Computed values

Crystal & Case & Method & Remark & Result \\
\hline
bare GaN(10-10) & ordered monolayer of the phosphonic acid C6H2F5O3P (R-PO(OH)2 → RPO3H* + H*, R = pentafluorophenyl, H* on a surface anion) & r²SCAN+rVV10 on rev-vdW-DF2 geometries & this kind of calculation missed its lab check; at one density or more, protons moved, so the layer isn't quite the equation's product & grafting density σ with minimum energy per molecule (σ = 2.43, 3.04 or 4.06) 3.04 molecules/nm² \\
clean TiC(100) surface & ordered monolayer of the carboxylic acid C13H26O2 (R-COOH → RCOO* + ½ H2, R = dodecyl) & optB88-vdW on rev-vdW-DF2 geometries & this kind of calculation missed its lab check & grafting density σ with minimum energy per molecule (σ = 3.57, 4.29 or 5.36) 4.29 molecules/nm² \\
bare ZrN(100) & ordered monolayer of the thiol C10H5F17S (R-SH → RS* + ½ H2, R = 1H,1H,2H,2H-perfluorodecyl) & BEEF-vdW on rev-vdW-DF2 geometries & this kind of calculation missed its lab check & grafting density σ with minimum energy per molecule (σ = 2.73, 3.18 or 3.82) 2.73 molecules/nm² \\
bare tetragonal SrTiO3(001), TiO2-ended & ordered monolayer of the carboxylic acid C11H5F17O2 (R-COOH → RCOO* + H*, R = 1H,1H,2H,2H-perfluorodecyl, H* on a surface anion) & r²SCAN+rVV10 on rev-vdW-DF2 geometries & this kind of calculation missed its lab check & grafting density σ with minimum energy per molecule (σ = 1.65, 2.2 or 3.3) 1.65 molecules/nm² \\
wurtzite ZnO, clean (10-10) surface & ordered monolayer of the thiol C2H6S (R-SH → RS* + H*, R = ethyl, H* on a surface anion) & rev-vdW-DF2 & this kind of calculation missed its lab check & grafting density σ with minimum energy per molecule (σ = 2.98, 3.98 or 4.47) 2.98 molecules/nm² \\
bare Ta(110) & ordered monolayer of the sulfonic acid C6H6O3S (R-SO3H → RSO3* + ½ H2, R = phenyl) & r²SCAN+rVV10 on rev-vdW-DF2 geometries & this kind of calculation missed its lab check; at one density or more, a packing with broken molecules is lower, so the layer may not last; at one density or more, a ring has leant over, and binds through its carbons & grafting density σ with minimum energy per molecule (σ = 3.72, 4.35 or 5.21) 3.72 molecules/nm² \\
clean Ir(111) & ordered monolayer of the alkyne C10H18 (R-C≡CH → RCC* + ½ H2, R = octyl) & rev-vdW-DF2 & this kind of calculation missed its lab check & grafting density σ with minimum energy per molecule (σ = 3.93, 4.49 or 5.24) 3.93 molecules/nm² \\
clean NiAl(110) surface & ordered monolayer of C6H6O (R-OH → RO* + ½ H2, R = phenyl) & r²SCAN+rVV10 on rev-vdW-DF2 geometries & this kind of calculation missed its lab check & preferred areal density based on per-molecule energy (3.46 versus 4.33) 4.33 molecules/nm² \\
bare Al(111) & ordered monolayer of the carboxylic acid C12H24O3 (R-COOH → RCOO* + ½ H2, R = 11-hydroxyundecyl) & r²SCAN+rVV10 on rev-vdW-DF2 geometries & this kind of calculation missed its lab check & grafting density σ with minimum energy per molecule (σ = 3.63, 4.15 or 4.84) 4.84 molecules/nm² \\
bare rutile TiO2(110) & ordered monolayer of the amine C12H27N (R-NH2 → RNH2*, R = dodecyl) & r²SCAN+rVV10 on rev-vdW-DF2 geometries & this kind of calculation missed its lab check; sensitive to the slab's thickness; at one density or more, not every molecule is bonded to the surface & grafting density σ with minimum energy per molecule (σ = 2.61, 3.49 or 5.23) 2.61 molecules/nm² \\
bare Rh(111) & ordered monolayer of the carboxylic acid C8H8O2 (R-COOH → RCOO* + ½ H2, R = benzyl) & optB88-vdW on rev-vdW-DF2 geometries & this kind of calculation missed its lab check & grafting density σ with minimum energy per molecule (σ = 3.22, 4.02 or 4.6) 4.02 molecules/nm² \\
clean Re(0001) & ordered monolayer of the amine C8H19N (R-NH2 → RNH2*, R = octyl) & rev-vdW-DF2 & this kind of calculation missed its lab check & grafting density σ with minimum energy per molecule (σ = 3.81, 4.36 or 5.08) 3.81 molecules/nm² \\
H-terminated Ge(111) (one H per surface Ge atom) & ordered monolayer of the alkyne C14H26 (Ge-H* + R-C≡CH → Ge-CH=CHR*, R = dodecyl) & optB88-vdW on rev-vdW-DF2 geometries & this kind of calculation missed its lab check & preferred areal density based on per-molecule energy (3.61 versus 4.81) 4.81 molecules/nm² \\
clean monoclinic ZrO2(-111) & ordered monolayer of the sulfonic acid C6H6O3S (R-SO3H → RSO3* + H*, R = phenyl, H* on a surface anion) & BEEF-vdW on rev-vdW-DF2 geometries & this kind of calculation missed its lab check & preferred areal density based on per-molecule energy (2.25 versus 4.51) 2.25 molecules/nm² \\
clean Au(111) & ordered monolayer of the carboxylic acid C7H5F9O2 (R-COOH → RCOO* + ½ H2, R = 1H,1H,2H,2H-perfluorohexyl) & r²SCAN+rVV10 on rev-vdW-DF2 geometries & this kind of calculation missed its lab check; without the herringbone reconstruction & grafting density σ with minimum energy per molecule (σ = 2.29, 2.75 or 3.43) 2.29 molecules/nm² \\
clean rutile GeO2 (110) surface & ordered monolayer of the amine C18H39N (R-NH2 → RNH2*, R = octadecyl) & optB88-vdW on rev-vdW-DF2 geometries & this kind of calculation missed its lab check; sensitive to the slab's thickness; at one density or more, not every molecule is bonded to the surface & grafting density σ with minimum energy per molecule (σ = 2.8, 3.74 or 4.2) 2.80 molecules/nm² \\
clean RuAl(110) surface & ordered monolayer of the phosphonic acid C12H24F3O3P (R-PO(OH)2 → RPO3H* + ½ H2, R = 12,12,12-trifluorododecyl) & r²SCAN+rVV10 on rev-vdW-DF2 geometries & this kind of calculation missed its lab check; r2SCAN+rVV10's magnetism here may be an artefact & preferred areal density based on per-molecule energy (3.19 versus 3.99) 3.19 molecules/nm² \\
clean rutile SnO2 (110) surface & ordered monolayer of the carboxylic acid C3H6O2 (R-COOH → RCOO* + H*, R = ethyl, H* on a surface anion) & r²SCAN+rVV10 on rev-vdW-DF2 geometries & this kind of calculation missed its lab check; sensitive to the slab's thickness; at one density or more, not every molecule is bonded to the surface; at one density or more, protons moved, so the layer isn't quite the equation's product & grafting density σ with minimum energy per molecule (σ = 2.33, 3.11 or 4.66) 2.33 molecules/nm² \\
clean AlN(10-10) surface & ordered monolayer of the phosphonic acid C6H7O3P (R-PO(OH)2 → RPO3H* + H*, R = phenyl, H* on a surface anion) & BEEF-vdW on rev-vdW-DF2 geometries & this kind of calculation missed its lab check; at one density or more, protons moved, so the layer isn't quite the equation's product; at one density or more, the molecules pull a cation off the surface, and may etch it & grafting density σ with minimum energy per molecule (σ = 2.59, 3.24 or 4.32) 3.24 molecules/nm² \\
bare TiN(100) & ordered monolayer of the thiol C6HF5S (R-SH → RS* + ½ H2, R = pentafluorophenyl) & optB88-vdW on rev-vdW-DF2 geometries & this kind of calculation missed its lab check & grafting density σ with minimum energy per molecule (σ = 2.8, 3.2 or 3.74) 2.80 molecules/nm² \\
clean θ-TaN(0001) slab terminated in Ta & ordered monolayer of the phosphonic acid C18H39O3P (R-PO(OH)2 → RPO3H* + ½ H2, R = octadecyl) & optB88-vdW on rev-vdW-DF2 geometries & this kind of calculation missed its lab check; at one density or more, a head's P has sunk onto the metal, so it's no plain phosphonate; at one density or more, a packing that reacted further is lower, so the layer may not last; at one density or more, a proton has passed between the heads, so the equation gives their average form & grafting density σ with minimum energy per molecule (σ = 3.36, 3.84 or 4.48) 3.84 molecules/nm² \\
clean Pt(111) & ordered monolayer of the phosphonic acid C10H6F17O3P (R-PO(OH)2 → RPO3H* + ½ H2, R = 1H,1H,2H,2H-perfluorodecyl) & r²SCAN+rVV10 on rev-vdW-DF2 geometries & this kind of calculation missed its lab check & grafting density σ with minimum energy per molecule (σ = 2.5, 3 or 3.75) 3.00 molecules/nm² \\
clean Ag(111) & ordered monolayer of the thiol C11H22S (R-SH → RS* + ½ H2, R = undec-10-enyl) & rev-vdW-DF2 & this kind of calculation missed its lab check; without the metal adatoms that real thiolates bind & grafting density σ with minimum energy per molecule (σ = 3.97, 4.63 or 5.56) 4.63 molecules/nm² \\
clean β-Ga2O3(010) & ordered monolayer of the phosphonic acid C6H7O3P (R-PO(OH)2 → RPO3H* + H*, R = phenyl, H* on a surface anion) & rev-vdW-DF2 & this kind of calculation missed its lab check; at one density or more, protons moved, so the layer isn't quite the equation's product; at one density or more, includes a rearrangement of the surface & grafting density σ with minimum energy per molecule (σ = 1.46, 2.91 or 4.37) 1.46 molecules/nm² \\
H-terminated Si(110) (one H per surface Si atom) & ordered monolayer of the alkyne C10H18 (Si-H* + R-C≡CH → Si-CH=CHR*, R = octyl) & r²SCAN+rVV10 on rev-vdW-DF2 geometries & this kind of calculation missed its lab check & preferred areal density based on per-molecule energy (3.19 versus 4.79) 3.19 molecules/nm² \\
bare Ti(0001) & ordered monolayer of the phosphonic acid C10H6F17O3P (R-PO(OH)2 → RPO3H* + ½ H2, R = 1H,1H,2H,2H-perfluorodecyl) & BEEF-vdW on rev-vdW-DF2 geometries & this kind of calculation missed its lab check; r2SCAN+rVV10's magnetism here may be an artefact; at one density or more, a packing with broken molecules is lower, so the layer may not last; at one density or more, without spin, though the layer may be magnetic; at one density or more, a packing that reacted further is lower, so the layer may not last & grafting density σ with minimum energy per molecule (σ = 2.25, 2.69 or 3.37) 2.25 molecules/nm² \\